{"compound": "H loss from adsorbed cyclopentadienyl to give cyclo[CCHCHCHCH]* and H* on Al-terminated Al3Ti(110)", "method": "harmonic transition-state theory on r²SCAN+rVV10//rev-vdW-DF2", "remark": "the same calculation in rev-vdW-DF2 missed its lab check on barriers", "log10 of the forward rate constant in s⁻¹ (200 °C)": 3.8, "log10 of the forward rate constant in s⁻¹ (300 °C)": 5.3, "log10 of the forward rate constant in s⁻¹ (400 °C)": 6.4, "log10 of the backward rate constant in s⁻¹ (300 °C, per site at unit coverages)": 9.0}
{"compound": "elementary step *AlH3(N(CH3)3) → *AlH3 + *N(CH3)3 on the (0001) surface of ruthenium", "method": "harmonic transition-state theory on optB88-vdW//rev-vdW-DF2", "remark": "the same calculation in rev-vdW-DF2 missed its lab check on barriers; it probably has a faster way to split", "log10 of the forward rate constant in s⁻¹ (200 °C)": 1.1, "log10 of the forward rate constant in s⁻¹ (300 °C)": 3.3, "log10 of the forward rate constant in s⁻¹ (400 °C)": 4.9, "log10 of the backward rate constant in s⁻¹ (300 °C, per site at unit coverages)": 7.3, "log10 of the reaction probability per collision from the gas (300 °C)": 0.0}
{"compound": "fluorine transfer from adsorbed MoF5 to the Si-terminated (10-11) surface of hexagonal MoSi2 to form adsorbed MoF4", "method": "harmonic transition-state theory on rev-vdW-DF2", "remark": "this method missed its lab check on barriers; the surface itself rearranges; it probably has a faster way to split; further bonds break past the saddle", "log10 of the forward rate constant in s⁻¹ (200 °C)": 11.4, "log10 of the forward rate constant in s⁻¹ (300 °C)": 11.7, "log10 of the forward rate constant in s⁻¹ (400 °C)": 11.8, "log10 of the backward rate constant in s⁻¹ (300 °C, per site at unit coverages)": 6.3, "log10 of the reaction probability per collision from the gas (300 °C)": 0.0}
{"compound": "the reaction Ni(CH3CH(CH2)CH3)(tmeda)Cl* + H* → Ni(tmeda)Cl* + CH3CH(CH3)CH3* on Al/Ni-terminated NiAl(110)", "system": "tmeda: tetramethylethylenediamine", "method": "harmonic transition-state theory on RPBE//rev-vdW-DF2", "remark": "further bonds break past the saddle", "log10 of the forward rate constant in s⁻¹ (200 °C, per site at unit coverages)": 4.1, "log10 of the forward rate constant in s⁻¹ (300 °C, per site at unit coverages)": 5.8, "log10 of the forward rate constant in s⁻¹ (400 °C, per site at unit coverages)": 7.0, "log10 of the backward rate constant in s⁻¹ (300 °C, per site at unit coverages)": -7.3}
{"compound": "BOC(CF3)(CHC(CF3)(O))* → hfac* + B* on the Rh(211) surface", "system": "hfac: hexafluoroacetylacetonate", "method": "harmonic transition-state theory on RPBE//rev-vdW-DF2", "remark": "the barrier may be too low, as DFT didn't follow the whole path", "log10 of the forward rate constant in s⁻¹ (200 °C)": 3.0, "log10 of the forward rate constant in s⁻¹ (300 °C)": 4.9, "log10 of the forward rate constant in s⁻¹ (400 °C)": 6.2, "log10 of the backward rate constant in s⁻¹ (300 °C, per site at unit coverages)": 9.4}
{"compound": "Al(CH3)Br* dissociation to Al(CH3)* + Br* at the (111) surface of molybdenum", "method": "harmonic transition-state theory on r²SCAN+rVV10//rev-vdW-DF2", "remark": "the same calculation in rev-vdW-DF2 missed its lab check on barriers", "log10 of the forward rate constant in s⁻¹ (200 °C)": 10.7, "log10 of the forward rate constant in s⁻¹ (300 °C)": 11.0, "log10 of the forward rate constant in s⁻¹ (400 °C)": 11.2, "log10 of the backward rate constant in s⁻¹ (300 °C, per site at unit coverages)": 6.7}
{"compound": "the reaction cyclo[C(CH2CH3)(SiH2)CHCHCHCH]* → cyclo[C(CH2CH3)(SiH)CHCHCHCH]* + H* on Si-terminated NiSi2(111)", "method": "harmonic transition-state theory on optB88-vdW//rev-vdW-DF2", "remark": "the same calculation in rev-vdW-DF2 missed its lab check on barriers", "log10 of the forward rate constant in s⁻¹ (200 °C)": 8.4, "log10 of the forward rate constant in s⁻¹ (300 °C)": 9.2, "log10 of the forward rate constant in s⁻¹ (400 °C)": 9.8, "log10 of the backward rate constant in s⁻¹ (300 °C, per site at unit coverages)": 6.6}
{"compound": "NH2* + O* → NH* + OH* over the Ni-terminated δ-Ni2Si (100) surface (cell axes b < a < c)", "method": "harmonic transition-state theory on r²SCAN+rVV10//rev-vdW-DF2", "remark": "the same calculation in rev-vdW-DF2 missed its lab check on barriers; a lower minimum lies just before the saddle", "log10 of the forward rate constant in s⁻¹ (200 °C, per site at unit coverages)": 4.8, "log10 of the forward rate constant in s⁻¹ (300 °C, per site at unit coverages)": 6.4, "log10 of the forward rate constant in s⁻¹ (400 °C, per site at unit coverages)": 7.5}
{"compound": "elementary step cyclo-CH(SiCl2)CHCHCHCH* → (Cp)* + SiCl2* on the Si termination of MnP-type RhSi(011) (lattice parameters b < a < c)", "method": "harmonic transition-state theory on r²SCAN+rVV10//rev-vdW-DF2", "remark": "the same calculation in rev-vdW-DF2 missed its lab check on barriers", "log10 of the forward rate constant in s⁻¹ (200 °C)": 2.2, "log10 of the forward rate constant in s⁻¹ (300 °C)": 4.3, "log10 of the forward rate constant in s⁻¹ (400 °C)": 5.7, "log10 of the backward rate constant in s⁻¹ (300 °C, per site at unit coverages)": 8.9}
{"compound": "reaction Al(C2H5)(EtCp)* → Al(EtCp)* + C2H5* on Al/Ir-terminated IrAl(110)", "method": "harmonic transition-state theory on optB88-vdW//rev-vdW-DF2", "remark": "the same calculation in rev-vdW-DF2 missed its lab check on barriers; a much lower path may exist; no saddle was found on the path", "log10 of the forward rate constant in s⁻¹ (200 °C)": 4.5, "log10 of the forward rate constant in s⁻¹ (300 °C)": 6.3, "log10 of the forward rate constant in s⁻¹ (400 °C)": 7.6, "log10 of the backward rate constant in s⁻¹ (300 °C, per site at unit coverages)": 5.4}
{"compound": "SiHCH3* dissociation to CH3* + SiH* on Si-terminated WSi2(112) (tetragonal phase)", "method": "harmonic transition-state theory on rev-vdW-DF2", "remark": "this method missed its lab check on barriers; the surface itself rearranges", "log10 of the forward rate constant in s⁻¹ (200 °C)": 1.8, "log10 of the forward rate constant in s⁻¹ (300 °C)": 3.6, "log10 of the forward rate constant in s⁻¹ (400 °C)": 5.0, "log10 of the backward rate constant in s⁻¹ (300 °C, per site at unit coverages)": 1.5}
{"compound": "BH2OC(CH3)(CHC(CH3)(O))* → BHOC(CH3)(CHC(CH3)(O))* + H* on Ir(111)", "method": "harmonic transition-state theory on RPBE//rev-vdW-DF2", "remark": "the barrier may be far too high, as the path may not begin at the reactant's lowest pose; an earlier saddle may be higher", "log10 of the forward rate constant in s⁻¹ (200 °C)": 10.5, "log10 of the forward rate constant in s⁻¹ (300 °C)": 11.0, "log10 of the forward rate constant in s⁻¹ (400 °C)": 11.3, "log10 of the backward rate constant in s⁻¹ (300 °C, per site at unit coverages)": 9.8, "log10 of the reaction probability per collision from the gas (300 °C)": -6.6}
{"compound": "CH3CH2CH2C* dissociation to CH3CH2CHC* + H* on the RhAl(110) surface exposing both Al and Rh", "method": "harmonic transition-state theory on r²SCAN+rVV10//rev-vdW-DF2", "remark": "the same calculation in rev-vdW-DF2 missed its lab check on barriers", "log10 of the forward rate constant in s⁻¹ (200 °C)": 8.5, "log10 of the forward rate constant in s⁻¹ (300 °C)": 9.2, "log10 of the forward rate constant in s⁻¹ (400 °C)": 9.7, "log10 of the backward rate constant in s⁻¹ (300 °C, per site at unit coverages)": 6.2}
{"compound": "Al(CH3CH(CH2)CH3)3I* → Al(CH3CH(CH2)CH3)2I* + CH3CH(CH2)CH3* on the Al-terminated Al3Ta(110) surface", "method": "harmonic transition-state theory on RPBE//rev-vdW-DF2", "remark": "only an estimate, as no saddle converged", "log10 of the forward rate constant in s⁻¹ (200 °C)": 4.1, "log10 of the forward rate constant in s⁻¹ (300 °C)": 5.4, "log10 of the forward rate constant in s⁻¹ (400 °C)": 6.4, "log10 of the backward rate constant in s⁻¹ (300 °C, per site at unit coverages)": 3.5}
{"compound": "*TaF2 → *TaF + *F on TaSi2(10-12) (Si-terminated)", "method": "harmonic transition-state theory on optB88-vdW//rev-vdW-DF2", "remark": "the same calculation in rev-vdW-DF2 missed its lab check on barriers", "log10 of the forward rate constant in s⁻¹ (200 °C)": 10.4, "log10 of the forward rate constant in s⁻¹ (300 °C)": 10.7, "log10 of the forward rate constant in s⁻¹ (400 °C)": 10.9, "log10 of the backward rate constant in s⁻¹ (300 °C, per site at unit coverages)": 9.9}
{"compound": "reaction Ti(N(CH3)2)2(NH2)* → Ti(N(CH3)2)2(NH)* + H* on N/Ti-terminated TiN(100)", "method": "harmonic transition-state theory on RPBE//rev-vdW-DF2", "log10 of the forward rate constant in s⁻¹ (200 °C)": 6.5, "log10 of the forward rate constant in s⁻¹ (300 °C)": 7.6, "log10 of the forward rate constant in s⁻¹ (400 °C)": 8.4, "log10 of the backward rate constant in s⁻¹ (300 °C, per site at unit coverages)": 8.0}